When CdHOBr in P63mc (+4.5% biaxial strain in the (0001) plane, other dimensions held) is calculated with r²SCAN, the mean distance to the nearest neighbour is 1.802 Å, the shortest distance from Cd to its first shell of neighbours is 2.379 Å and the longest distance from Cd to its first shell of neighbours is 2.379 Å.
When InGaAl2P4 in Amm2 (+1% biaxial strain in the (001) plane) is calculated with r²SCAN, the theoretical smallest direct gap is 1.728 eV.
We ran PBEsol on Sc3Ru2Ni in Cmmm and found that its longitudinal speed of sound in a polycrystal is 5.730 km/s, its transverse speed of sound in a polycrystal is 3.022 km/s and its elastic Debye temperature is 402.2 K.
We ran PBEsol on ordered MgS₀.₂Se₀.₈ in I4/mmm (remark: doubtful) and found that its electron effective mass is 0.30 electron masses.
We ran HSE06+D3(BJ) on P₂Te₃ in C2/m and found that its volume is 24 Å³ per atom.
We ran LDA on Pd₂Cd₅Au intermetallic in Cmmm and found that its density of states within about 0.2 eV of the Fermi level is 0.300 states/eV per atom.
We ran HSE06 on Rh₆CuNiAl₄ intermetallic in I4/mmm (-0.75% isotropic strain within the (100) plane) and found that its volume is 13 Å³ per atom.
When InCd₂AgSe₂S₂ in Fmm2 is calculated with rMS-RPBEl, the volume is 27 Å³ per atom.